We ran r²SCAN on orthorhombic Al2SiCN2 (Cmc2_1) and found that its formation energy per atom is -1.15 eV/atom.